At the LDA level, the TiN/HfO2/SiO2 stack (t_HfO2 = 2.5 nm, t_SiO2 = 0.4 nm) with 2 cap-plane Al and 1 oxygen-plane N atoms shows a threshold voltage of -0.0126 V, a log10 of the gate leakage of -3.84 A/cm², an effective work function of 4.19 eV and a work of separation of 5.70 J/m².